First-principles data

formula	case	functional	remark	result
underdense amorphous InGaZnO4 of density 5.53 g/cm³	O atom (bonded to 1 In and 2 Ga; 3.89 Å from the defect) at an O vacancy holding one H (charge -1; as H on metal; the missing O was bonded to 1 In, 1 Ga and 2 Zn; nearest metals Ga at 1.9 Å, Zn at 2.0 Å, In at 2.2 Å, Zn at 2.7 Å and Ga at 3.5 Å)	LAK on r²SCAN geometries	such values missed their lab check; a learned potential made the glass; it may ionize in a larger cell; metals trap two of the electrons, and in HSE06 such forms are almost never as stable as charge +1	oxygen-17 quadrupolar coupling C_Q 5.24 MHz
amorphous InGaZnO_x (In/Ga/Zn molar ratio 5/1/3)	O atom (bonded to 2 In and 1 Zn; to 1 In and 2 Zn without the defect; 3.42 Å from the defect) at interstitial H (charge -1; as a hydroxyl; nearest metals Zn at 2.6 Å, In at 2.6 Å, Zn at 3.0 Å, In at 3.0 Å and In at 3.2 Å)	r2SCAN	such values missed their lab check; a learned potential made the glass; it may ionize in a larger cell; metals trap two of the electrons, and in HSE06 such forms are almost never as stable as charge +1; includes a lasting rearrangement of the glass	oxygen-17 quadrupolar coupling C_Q 4.19 MHz; quadrupolar asymmetry parameter η_Q 0.23
amorphous InGaZnO_x (In/Ga/Zn molar ratio 2/1/1)	O atom (bonded to 1 In, 1 Ga and 1 Zn at 1.86 to 2.14 Å), quenched structure 6, no defects	LAK on r²SCAN geometries	such values missed their lab check; a learned potential made the glass; the sign means little, as η is near 1	oxygen-17 quadrupolar coupling C_Q 4.53 MHz
amorphous InGaZnO_x (In/Ga/Zn molar ratio 3/1/2)	O atom (bonded to 1 In, 1 Ga and 1 Zn at 1.81 to 2.22 Å), quenched structure 5, no defects	r2SCAN	such values missed their lab check; a learned potential made the glass; the sign means little, as η is near 1	oxygen-17 quadrupolar coupling C_Q -3.50 MHz; quadrupolar asymmetry parameter η_Q 0.96